Simulation summary

| crystal | space group | system | method | result |
|---|---|---|---|---|
| Y$_6$In$_2$O | Fm$\bar{3}$m | - | r2SCAN meta-GGA | density 5.67 g/cm³; energy above competing phases 58 meV/atom; cohesive energy 4.59 eV/atom; states at Fermi level 0.69 per eV per atom |
| monoclinic Tm$_2$(CN$_2$)$_3$ | - | - | r2SCAN+rVV10 | formation energy -1.00 eV/atom |
| Heusler Ru$_2$FeSn | - | (210) surface | r2SCAN+rVV10 | work function 4.32 eV |
| TiV$_2$O$_4$ | P$\bar{1}$ | element: Li | r2SCAN+U | mean binding energy of Li in the voids 1.72 eV; mean voltage on filling with Li 1.72 V; swelling on filling with Li 2.2 %; energy above rivals once filled with Li 11 meV per atom |
| La$_8$InBi$_5$ | I$\bar{4}$ | - | r2SCAN meta-GGA | elongation of the equilibrium shape 1.01; flatness of the equilibrium shape 1; mean surface energy of the equilibrium shape 0.77 J/m²; formation energy of a 5 nm particle -0.823 eV per atom; sphericity of the equilibrium shape 0.98 |
| HgCd3Se4 | Pmn21 | (120) surface | r2SCAN+rVV10 | surface energy 0.37 J/m2 |
| Mg$_2$Rh$_3$P$_3$ | Immm | - | r2SCAN meta-GGA | formation energy -0.72 eV/atom |
| LaZnSbO | P4/nmm | - | r2SCAN meta-GGA | density 6.62 g/cm³; energy above competing phases -70 meV/atom; cohesive energy 4.64 eV/atom |
| Y$_5$Ni$_2$Bi | I4/mcm | - | r2SCAN+rVV10 | volume 24.7 Å³/atom |
| FeZr$_{24}$W$_7$N$_{48}$ | Cm | - | r2SCAN meta-GGA | formation energy -1.38 eV/atom |
| PbCuF$_6$ | P$\bar{1}$ | face: (1 1 1) | r2SCAN+rVV10 | surface energy of the lowest termination of (111) 0.41 J/m² |
| SiTe$_2$ | Fdd2 | - | r2SCAN+rVV10 | bulk modulus 19 GPa |
| CaRh$_2$Ge$_2$ | I4/mmm | (001) surface | RPA, on RPBE's structures | adsorption energy of CO in the RPA -0.38 eV |
| CdIn4As4S | R3m | interstitial O | r2SCAN+rVV10, against HSE06's band edges | defect's acceptor level, above the valence-band top 0.39 eV; defect's deepest level, from the nearer band edge 0.09 eV |
| Lu$_2$FeC$_4$ | Ibam | - | a learned potential, on slabs that it relaxed and DFT didn't | mean surface energy of the equilibrium shape, from slabs that a learned potential relaxed and DFT didn't 1.75 J/m²; share of the equilibrium shape on its main form of face, from slabs that a learned potential relaxed and DFT didn't 39 %; flatness of the equilibrium shape, from slabs that a learned potential relaxed and DFT didn't 1.26; elongation of the equilibrium shape, from slabs that a learned potential relaxed and DFT didn't 1.38; sphericity of the equilibrium shape, from slabs that a learned potential relaxed and DFT didn't 0.88 |
| Hg$_5$SeS$_4$ | P3m1 | - | r2SCAN+rVV10 | magnetic moment 0.00 μB/atom |